thermal atomic layer deposition of copper on Cu(111) from Cu(dmap)2 and CH<sub>3</sub>CH<sub>2</sub>OH, dosed in that order (doses: 10 Pa for 2 s then 100 Pa for 10 s, with 5 s purges, dmap: 1-dimethylamino-2-propoxide) was studied in a mean-field microkinetic model on rev-vdW-DF2 (worse than guessing on published processes) (remark: this model missed its lab check; deposition by the precursor itself is probably false at low temperatures; the precursor already loosens a ligand as it lands; the model has no sink for the precursor's carbon, so any that stays limits growth; unlimited, CVD-like growth from an endless supply of gas), where its net Cu deposition per ALD cycle at 100 °C equals 1000 atoms/nm², its net Cu deposition per ALD cycle at 200 °C equals 14000 atoms/nm², its net Cu deposition per ALD cycle at 300 °C equals 130000 atoms/nm² and its net Cu deposition per ALD cycle at 400 °C equals 120000 atoms/nm².

Within scalar-relativistic LDA, a pair of neutral Lu and Hg atoms in vacuum (lowest electronic state obtained, classical binary collision, repulsive part of the potential only, energy in the centre-of-mass frame) (remark: not checked against measurements) is found to have a transport cross section at 100 eV of 5.55 Å², a transport cross section at 300 eV of 3.65 Å², a transport cross section at 1000 eV of 2.18 Å² and a transport cross section at 3000 eV of 1.29 Å².